Computed values

Within WC, L12 PtNi3 (space group Pm-3m) (+2% biaxial strain in the (111) plane) is found to have a density of states within about 0.2 eV of the Fermi level of 1.635 states/eV per atom, a mean Fermi velocity of 2.483 10⁵ m/s, a spin polarisation near the Fermi level of -63.73 %, a largest spin moment on one atom of 0.728 μB, a magnetocrystalline anisotropy (positive for an easy axis) of 0.149 meV/atom and a magnetocrystalline anisotropy per volume (positive for an easy axis) of 1.992 MJ/m³. Within HSE06, Ti₃Se₄ (space group C2/m) (remark: doubtful) is found to have a largest spin moment on one atom of 0.874 μB. Within mBEEF, TaRu7 (space group Fm-3m) is found to have a volume of 14 Å³/atom. SiGe₇ (space group P4̄m2) (+3% uniaxial strain along [001]) was studied in LDA, where its theoretical band gap equals 0.0 eV. Hg₃Ag (space group Pmm2) was studied in HSE06, where its energy of formation equals 0.0 eV/atom. Within r2SCAN, SrCa2Cu9 (space group R-3m) (-3% biaxial strain in the (0001) plane, other dimensions held) is found to have a mean distance to the nearest neighbour of 2.606 Å, a shortest distance from Ca to its first shell of neighbours of 2.958 Å and a longest distance from Ca to its first shell of neighbours of 3.539 Å. Ca2MgAg4In3 (space group P-4m2) was studied in PBEsol, where its lowest optical phonon at the zone centre (negative if imaginary) equals 40.42 cm⁻¹. CuAlOTe (space group P4/nmm) was studied in LDA+U, where its density of states within about 0.2 eV of the Fermi level equals 0.384 states/eV per atom.